Computed values

Task: estimate the DFT-r2SCAN result for CaBeF4 (calcium fluoroberyllate) (I4_1/amd).
Answer: B0 81 GPa

Task: estimate the DFT-r2SCAN result for HfPtSi (Pnma).
Answer: B0 206 GPa

Task: estimate the r2SCAN+rVV10 result for CsLaS2 (R-3m).
Answer: B0 42 GPa

Q: What does r2SCAN+rVV10 give for CuSiO3 (Pmma)?
A: The B0 is 62 GPa.

Q: What does r2SCAN+rVV10 give for RbBi2CuTe2Se2 (Cmcm)?
A: The B0 is 38 GPa.

Q: What does DFT-r2SCAN give for ordered Rb0.5Na0.5Li2Sb (R-3m)?
A: The B0 is 18 GPa.

Task: estimate the DFT-r2SCAN result for Ca3Al2B14 (I4/mmm) (no spin).
Answer: B0 136 GPa

Task: estimate the r2SCAN+rVV10 result for CuAu-ordered silver indium selenide.
Answer: B0 55 GPa
In the lab, AgInSe2 (chalcopyrite, I-42d) shows a bulk modulus of 42 GPa.

Task: estimate the DFT-r2SCAN result for Zr4Sb2H (I4/mmm).
Answer: B0 118 GPa

Task: estimate the DFT-r2SCAN result for WFeB (Pnma) (no spin).
Answer: B0 356 GPa

Task: estimate the DFT-r2SCAN result for Heusler Ru2TaAl (Fm-3m).
Answer: B0 261 GPa

Q: What does r2SCAN+U give for Mn5H2F8 (Pbcn)?
A: The B0 is 72 GPa.

Task: estimate the DFT-PBE result for PrNi2Ge2 (I4/mmm).
Answer: B0 111 GPa

Q: What does DFT-r2SCAN give for BaNi2P2 (I4/mmm)?
A: The B0 is 81 GPa.

Q: What does DFT-PBE give for TmNiBe2 (Cmcm)?
A: The B0 is 91 GPa.

Q: What does DFT-r2SCAN give for V6Ge2B (P-62m)?
A: The B0 is 193 GPa.